DFT results

Within PBEsol+D3(BJ), ordered LuSe0.25S0.75 [Pm-3m, No. 221] (remark: doubtful: it includes the strain energy of another functional's geometry) is found to have a formation energy referenced to the Fm-3m phases of LuS and LuSe of 23.21 meV per atom.